B₁₃C₃N₁₂ [No. 164], neutral vacant nitrogen site (Va_N) by DFT-r2SCAN -> change of the net moment by a vacancy 0.00 μB
TaMoN₂ [No. 187], neutral vacant nitrogen site (Va_N) by DFT-r2SCAN -> change of the net moment by a vacancy 0.00 μB